We ran r2SCAN+rVV10 on tetragonal Cu4MnSe4 (I-42m, No. 121) and found that its largest atomic moment is 3.76 μB, its magnetisation is 0.22 T, its size of the spin polarisation at Fermi level is 47 % and its lead of parallel spins over the best other order is 21 meV per magnetic atom.

We ran DFT (r2SCAN) on LaGaTe2 (Cmcm) and found that its bulk modulus is 47 GPa.

Measurements on ZnF2 (P42/mnm) find a formation enthalpy of -2.641 eV/atom (298 K, fluorine bomb calorimetry). When orthorhombic ZnF2 (Pbcn, No. 60) is calculated with r2SCAN+rVV10, the energy of formation is -2.62 eV/atom.

We ran DFT (r2SCAN) on monoclinic Ta5W5Mo2 (C2/m, No. 12) and found that its net moment is 0.00 μB/atom.

We ran DFT (r2SCAN) on tetragonal BaSrO2 (I41/amd, No. 141) and found that its bulk modulus is 83 GPa.

We ran hybrid DFT (HSE06) on rhombohedral Ba24GeNb15O64 (R3m, No. 160) and found that its computed band gap is 0.00 eV.

When hexagonal Mg4Al3 (P6/mmm, No. 191) is calculated with DFT (r2SCAN), the volume is 19.9 Å³/atom.

When Cu2SnTeSe2 (Imm2) is calculated with DFT (r2SCAN), the energy of formation is -0.27 eV/atom.